orthorhombic Ca6IrAg5(100) surface in Cmmm, #65, d_slab = 7.6 Å by N12 => work function 2.64 eV
rhombohedral YScO3 in R-3, #148, neutral F interstitial (F_i), vs. pure elements, 40 atoms/cell by HSE (remark: doubtful: it includes the strain energy of another functional's geometry) => E_f -0.54 eV
Na3BiO4 in P2/c, (010) surface, 13.4 Å film by r²SCAN => E_vac − E_VBM 4.98 eV
tetragonal U2RuC2(001) surface in I4/mmm, #139, d_slab = 12.3 Å by DFT-LDA (remark: doubtful) => magnetic moment 0.19 Bohr magnetons per atom
rhombohedral La6SnO12 in R-3, #148, neutral missing O atom (v_O) (next to 1 Sn), vs. pure elements, 38 atoms/cell by GGA-PBEsol => E_f -0.30 eV
cubic Sr4CaB3N6 in Im-3m, #229, P atom occupying a N lattice site (P_N), 1-in-12 replacement by AM05 => density of states N(E) averaged over approximately E_F ± 0.4 eV 0.298 states/eV per atom
monoclinic Ba2Sr2N2FBr in P2/m, #10 by GGA-PBEsol (remark: doubtful: the cell and its end members may not have kept one structure) => alloy formation enthalpy from the R-3m parent compounds Ba4N2FBr and Sr4N2FBr 26.22 meV per atom
CsLiCdTe2 in I-4m2, (100) surface, 4.6 Å film by HSE => conduction band minimum below the vacuum level 2.29 eV
orthorhombic PdNi2P in Cmcm, #63 by PBEsol+DMFT => largest screened d-shell local moment in the paramagnetic phase 0.050 μB, max. d-shell μ_inst 0.988 μB, quasiparticle mass enhancement factor m*/m_b 1.271
trigonal FeCo3Ni8 in P-31m, #162, Cu atom occupying a Ni lattice site (Cu_Ni) (next to 3 Fe and 9 Ni), 1-in-24 replacement by r²SCAN => ΔE_sub 0.27 eV
triclinic Pd13Pt2Au18 in P1, #1, middle dopant–dopant configuration by GGA-PBEsol => shortest Pt–Pt distance 4.707 Å
orthorhombic Pt4In(001) surface in Imma, #74, d_slab = 20.8 Å by HISS => work function 4.54 eV